Computed values

Within DFT (r2SCAN), a neutral Sc-on-Pt antisite in ScPt2Zn in I4/mmm (32-atom cell, from the pure elements) is found to have a formation energy of 1.62 eV.
Within optB88-vdW, As10Te3 in R-3m is found to have a density of states within about 0.4 eV of the Fermi level of 0.170 states/eV per atom.
Within DFT (r2SCAN), O replacing N (ON) in N2ScZr in No. 166 (site fraction 1/14) is found to have a substitution energy of -1.85 eV.
BaIrO2PtS4 in No. 5 was studied in DFT (PBEsol), where its volume equals 20.0 Å³ per atom.
Within WC, a (001)-oriented surface of Ba2NiO4 in No. 139 (6.4-Å-thick slab) is found to have a work function of 2.52 eV.
A (001) film of ScTiSi (about 7 Å thick (on the ordered crystal's own axes), with Y for the outermost Sc) was studied in DFT (PBEsol), where its work function equals 2.66 eV.
Hf3Ru2Ti in No. 38 was studied in MACE-MPA-0 (machine-learned potential), where its transverse speed of sound in a polycrystal equals 2.152 km/s and its elastic Debye temperature equals 275.4 K.
Within DFT (PBEsol), a neutral Sb vacancy defect (VSb) (site 2 of 4) in a sheet of SSb4SeTe4 (cell size N_atoms = 20) is found to have a height between the outermost atoms of 7.401 Å, a mean outward shift of the defect site's first shell of neighbours of 0.085 Å and a largest shift of a host atom of 0.300 Å.
Within hybrid DFT (HSE06), Cd replacing Ag (CdAg) in Ag2InZn in No. 139 (site fraction 1/16) is found to have a substitution energy of 0.32 eV.
CoFe4Mn2 in No. 160 was studied in PET-OMat-S (machine-learned potential), where its formation energy equals 0.06 eV per atom.
Rh replacing Si (RhSi) in orthorhombic silicon disulfide in No. 72 (10% Rh doping) was studied in PBEsol+DMFT, where its largest lasting moment of a d shell in the paramagnet equals 0.600 μB and its largest instantaneous moment of a d shell equals 1.337 μB.
Within PET-OMat-S (machine-learned potential), Pt2Pd2Sn in C2/m (remark: without LO-TO splitting) is found to have a highest zone-center phonon frequency of 178 cm⁻¹.
Zn replacing Ga (ZnGa) in As2GaK2Li in No. 64 (site fraction 1/4) was studied in DFT (LDA) (remark: doubtful: it includes the strain energy of another functional's geometry), where its substitution energy equals 0.88 eV.
Within PET-OMat-S (machine-learned potential), a neutral Bi-on-Te antisite defect (BiTe) in Bi2La3Te in No. 164 (relative to the pure elements, supercell of 24 atoms) is found to have a formation energy of 1.16 eV.
A neutral Nb vacancy defect (VNb) in NbRuTa2 in No. 225 (relative to the pure elements, supercell of 32 atoms) was studied in DFT (PBEsol), where its formation energy equals 1.99 eV.
The (001) surface of Zr8Bi in I4/mmm (6.3 Å film) was studied in SevenNet-l3i5 (machine-learned potential), where its surface energy equals 0.90 J/m².
A (100)-oriented surface of ThCr2Si2-type Ir2Si2Tb (8.1-Å-thick slab) was studied in DFT (PBEsol), where its work function equals 4.37 eV.
A neutral N vacancy defect (VN) (site 3 of 3) in Cr3N4Nb4W in No. 38 (cell size N_atoms = 24) was studied in DFT (LDA), where its density of states within about 0.4 eV of the Fermi level equals 0.455 states/eV per atom.
Within SCAN+rVV10, Ra2Sn in No. 225 is found to have a volume of 51.8 Å³ per atom.
Within EV93, a (010)-oriented surface of AlIn4P2Sb3 in No. 8 (6.5-Å-thick slab) is found to have an ionization potential of 4.59 eV.
PbPo2Sn in No. 166 was studied in DFT (r2SCAN), where its lattice constant a equals 4.658 Å, its lattice constant c equals 22.86 Å, its density equals 8.629 g/cm³, its mean distance to the nearest neighbour equals 3.280 Å and its shortest distance between two atoms equals 3.263 Å.
Within PET-OMat-S (machine-learned potential), Mg4Zr5 in No. 139 is found to have a bulk modulus of 60 GPa.
Within vdW-DF3-opt2, a (110)-oriented surface of CoGe4Pt2 in No. 12 (9.5-Å-thick slab) (remark: doubtful: it includes the strain energy of another functional's geometry) is found to have a surface energy of 1.35 J/m².
Neutral interstitial O (O_i) in Ge5NiPt4Ti5 in No. 8 (cell size N_atoms = 45) was studied in DFT (r2SCAN), where its theoretical widest gap near the Fermi level equals 0.710 eV and its theoretical gap between filled and empty levels equals 0.710 eV.